DFT results

the gas-phase dissociative electron attachment e⁻ + SnF → Sn + F⁻ / r²SCAN-D4//ωB97X-D3(BJ) (remark: not checked against measurements; an atom's spin-orbit lowering may be too small) / thermodynamic threshold energy at 0 K: 1.69 eV